DFT results

Crystal & Case & Method & Remark & Mean Born dynamical charge of tin in the a direction [e] & Average Born effective charge of Sn along the b axis [e] & Mean Z*$_{cc}$(Sn) [e] & Mean Born dynamical charge of oxygen in the a direction [e] & Average Born effective charge of O along the b axis [e] & Mean Z*$_{cc}$(O) [e] \\
\hline
Sn-substituted perovskite SrTiO$_3$ (5 Sn on Ti sites per 8 formula units) & SG P1, 1 SQS cell, unstressed, pc axes a ≤ b ≤ c & PBEsol on r2SCAN+rVV10 geometries & not checked against measurements; its symmetry isn't settled & 4.42 & 4.42 & 4.77 & -2.54 & -2.55 & -2.58 \\